Simulation summary

compound & symmetry & system & theory & remark & result & measured \\
\hline
Li3AlN2 & Ia-3 & interstitial Al, in the growth that favours it most & r²SCAN with HSE06 band edges & further charges may be stable & E$_{form}$ (E$_F$ at midgap) 2.77 eV & - \\
Ba$_2$VN$_3$ & Cmce, #64 & Mo at the vanadium position, in the growth environment that most promotes this defect & r²SCAN with HSE06 band edges & further charges may be stable & E$_{form}$ (E$_F$ at midgap) -0.69 eV & - \\
Zr$_4$PtAu$_3$ & Cm, #8 & - & DFT-r2SCAN & - & electric field gradient (EFG) V$_{zz}$ at platinum nuclei -6.38 ×10²¹ V/m²; quadrupole asymmetry parameter for platinum 0.54 & - \\
Sr$_4$Bi$_2$O$_9$ & P2$_1$/c, #14 & W at the Bi position, Wyckoff 4e, x = 0.33, y = 0.51, z = 0.84, equilibrated with the competing phases the compound would decompose into & r²SCAN with HSE06 band edges & - & E$_{form}$ (E$_F$ at midgap) -0.47 eV & - \\
PbI$_2$/MoSe$_2$ heterobilayer & - & - & r²SCAN+rVV10 with HSE06 band edges & - & conduction band step from MoSe$_2$ to PbI$_2$ -0.514 eV & - \\
La$_2$Pd$_3$AuSb$_4$ & P$\bar{4}$m2, #115 & - & DFT-r2SCAN & - & Au quadrupolar coupling constant C$_Q$ (absolute value) 83.9 MHz; highest Au NQR frequency 42.0 MHz & - \\
ZnS$_2$O$_6$F$_2$ & P$\bar{3}$, #147 & for T = 300 K & r²SCAN+rVV10 & - & Γ$_{4ph}$ as a percentage of Γ$_{total}$ for heat-carrying phonons 10; 100 × κ$_C$/(κ$_P$ + κ$_C$) 11 & - \\
Sc$_2$Mg$_2$Cu$_2$AuZn & P$\bar{4}$m2, #115 & 197Au Mössbauer parameters & DFT-r2SCAN & - & gold quadrupole splitting Δ 0.08 mm/s; electric field gradient (EFG) V$_{zz}$ at gold nuclei 0.75 ×10²¹ V/m²; quadrupole asymmetry parameter for gold 0.00 & - \\
Ba$_3$SrIrO$_6$ & R$\bar{3}$c, #167 & - & DFT-r2SCAN & - & electric field gradient (EFG) V$_{zz}$ at iridium nuclei -29.1 ×10²¹ V/m²; quadrupole asymmetry parameter for iridium 0.40; Ir quadrupolar coupling constant C$_Q$ (absolute value) 574 MHz; highest Ir NQR frequency 294 MHz & - \\
Sc$_3$ZrIr & C2/m, #12 & - & DFT-r2SCAN & - & electric field gradient (EFG) V$_{zz}$ at iridium nuclei 9.20 ×10²¹ V/m²; quadrupole asymmetry parameter for iridium 0.92 & - \\
bcc elemental lithium & - & - & SCAN & - & elastic tensor component C$_{33}$ 13.9 GPa; elastic tensor component C$_{44}$ 11.1 GPa; elastic tensor component C$_{66}$ 11.1 GPa & C44 = 8.8 GPa (bcc, 298 K) \\
ordered ZrI$_{0.5}$Cl$_{2.5}$ & Amm2, #38 & - & r²SCAN+rVV10 shifted to the HSE06 gap & - & absorption coefficient at 589 nm from direct transitions 22 per μm & - \\